DFT results

At the PBE+D3(BJ) level, an isolated sheet of Pb₃SnI₈ in P2/m (1 monolayer) shows a mean nearest-neighbour distance of 3.224 Å, a vertical distance between the top and bottom atoms of 3.830 Å, a length of lattice vector a of 4.533 Å and a b lattice parameter of 15.68 Å. At the DFT-PBE level, Ta₂NbC₃ (110) in I4/mmm (4.5 Å slab) shows a mean nearest-neighbour distance of 2.149 Å, a slab thickness d between the centres of the outermost atoms of 2.319 Å and a minimum interatomic distance of 2.137 Å. According to DFT-PBEsol, VNbO₄ (100) in I4̄m2 (7.7 Å slab) has a mean nearest-neighbour distance of 1.899 Å, a slab thickness d between the centres of the outermost atoms of 6.246 Å and a minimum interatomic distance of 1.817 Å. According to DFT-PBE, the (0001) surface of covellite CuS in P63/mmc (22.0 Å film) has a mean nearest-neighbour distance of 2.224 Å, a slab thickness d between the centres of the outermost atoms of 19.25 Å and a minimum interatomic distance of 2.124 Å. According to DFT (LDA), fcc Ru (001) (9.4 Å slab) has a mean nearest-neighbour distance of 2.585 Å, a slab thickness d between the centres of the outermost atoms of 7.314 Å and a minimum interatomic distance of 2.570 Å. According to DFT-PBEsol, GaAlBi₂ (112̄0) in P3m1 (6.7 Å slab) has a mean nearest-neighbour distance of 2.730 Å, a slab thickness d between the centres of the outermost atoms of 5.011 Å and a minimum interatomic distance of 2.713 Å. At the DFT-PBE level, bct Sn (100) in I4/mmm (10.9 Å slab) shows a mean nearest-neighbour distance of 3.247 Å, a slab thickness d between the centres of the outermost atoms of 8.494 Å and a minimum interatomic distance of 3.197 Å. According to DFT-PBEsol, the (100) surface of In3NAs2 in Imm2 (8.0 Å film) has a mean nearest-neighbour distance of 2.289 Å, a slab thickness d between the centres of the outermost atoms of 6.963 Å and a minimum interatomic distance of 2.075 Å. At the DFT-PBEsol level, PtPd₂Ni₃Si₃ (010) in Amm2 (5.2 Å slab) shows a mean nearest-neighbour distance of 2.314 Å, a slab thickness d between the centres of the outermost atoms of 3.883 Å and a minimum interatomic distance of 2.270 Å. According to DFT-PBE, the (010) surface of WMo in Cmmm (4.5 Å film) has a mean nearest-neighbour distance of 2.582 Å, a slab thickness d between the centres of the outermost atoms of 2.114 Å and a minimum interatomic distance of 2.529 Å. At the DFT-r2SCAN level, Li₃AlGa₂S₃Se₃ (010) in Cm (5.5 Å slab) shows a mean nearest-neighbour distance of 2.354 Å, a slab thickness d between the centres of the outermost atoms of 3.962 Å and a minimum interatomic distance of 2.217 Å. According to DFT-PBE, a sheet of Sn5Ge5H4 (with Cl for the outermost H) has a mean nearest-neighbour distance of 2.439 Å, a vertical distance between the top and bottom atoms of 13.04 Å and a substituent–host nearest-neighbor distance in the film of 2.179 Å. According to PBE+D3(BJ), an isolated sheet of 6R-TaS₂ (3 layers thick) has a mean nearest-neighbour distance of 2.466 Å, a vertical distance between the top and bottom atoms of 14.74 Å and an average interlayer spacing of 5.816 Å. At the DFT-PBEsol level, CoNiGeSi (010) in P2₁/m (4.9 Å slab) shows a mean nearest-neighbour distance of 2.249 Å, a slab thickness d between the centres of the outermost atoms of 3.214 Å and a minimum interatomic distance of 2.213 Å. According to DFT-PBE, Mg₂AsI (112̄0) in R3m (6.6 Å slab) (remark: doubtful: the cell's symmetry or starting geometry may have kept it from a lower structure) has a mean nearest-neighbour distance of 2.601 Å, a slab thickness d between the centres of the outermost atoms of 4.952 Å and a minimum interatomic distance of 2.477 Å. According to DFT-r2SCAN, the (101) surface of TiSb2 in I4/mcm (6.5 Å film) has a mean nearest-neighbour distance of 2.781 Å, a slab thickness d between the centres of the outermost atoms of 5.285 Å and a minimum interatomic distance of 2.757 Å.